r2SCAN+rVV10 predicts that an unsupported 5-cation-layer ZrO2 (-111) slab cleaved from the monoclinic P21/c phase (1 added O (peroxo) per side per 44 Å² cell) (remark: not checked against measurements; the k-mesh can miss a band edge) has an electron affinity (from the bulk band edge, mean of both faces) of 3.23 eV.